Calculated properties

r2SCAN meta-GGA gives HfVCN [I-4m2] (on the lattice of TiHfCN) a density of states within about 0.2 eV of the Fermi level of 0.445 states/eV per atom.
rVV10 predicts that NbW3C2N2 [Pmm2] has a density of states within about 0.2 eV of the Fermi level of 0.280 states/eV per atom.